Calculated properties

Hf₂TiTe₆ (space group C2/m) was studied in r2SCAN+D3(BJ), where its mean distance from the Te site to its 3 nearest neighbours equals 2.841 Å. VMo2PtTe8 (space group P2/m) was studied in r2SCAN+rVV10, where its mean distance from the Te site to its 3 nearest neighbours equals 2.727 Å.